Computed values

O12 P3 Ti2 V1 (space group R3̄c)
functional: r2SCAN+U
shear modulus: 67.0 GPa
Young's modulus: 174 GPa
ν: 0.30
mass density: 3.23 g/cm³
incompressibility K: 143 GPa
universal anisotropy factor AU: 0.05

zirconium(IV) bromide (space group C2/c)
functional: r2SCAN+rVV10
effective mass mn* for electrons 6° away from the c axis: 1.5 m_0
electron effective mass along b: 3.2 m_0
conduction-band effective mass 6° off the bc-plane normal: 3.6 m_0

Au2 Ca1 Pd6 (space group P4₂/mnm)
functional: HSE06
computed energy band gap: 0.00 eV

Sb1 Sn1 Ta6 (space group Pm3̄)
functional: r2SCAN
absorption cross section per particle volume (C_abs/V) for a small sphere immersed in water, 400 to 700 nm: 11 μm²/μm³
absorption cross section per particle volume (C_abs/V) for a small sphere immersed in water, 700 to 1350 nm: 4.2 μm²/μm³

Y2O3 (space group R-3c)
functional: r2SCAN
Bader partial charge averaged over Y sites: 2.21 e
Bader partial charge averaged over O sites: -1.47 e

niobium monoarsenide (space group P6₃/mmc)
functional: r2SCAN
elastic constant C11: 202 GPa
elastic constant C12: 121 GPa
elastic constant C13: 142 GPa
elastic constant C33: 335 GPa
elastic constant C44: 188 GPa

Ag1 S2 Ti1 (space group R3̄m)
functional: r2SCAN
EFG Vzz (S): 5.06 ×10²¹ V/m²
S-site field-gradient asymmetry parameter: 0.00
absolute value of eQV_zz/h at the sulfur nucleus: 8.49 MHz
S NQR frequency ν_NQR (highest line): 4.24 MHz

Np1 O6 Ra3 (space group C2/m)
functional: r2SCAN shifted to the HSE06 gap
zero-frequency electronic refractive index: 1.97
ε∞: 3.88
n at 589 nm: 2.01
long-wavelength birefringence: 0.018
birefringence at a wavelength of 589 nm: 0.021
Abbe number: 33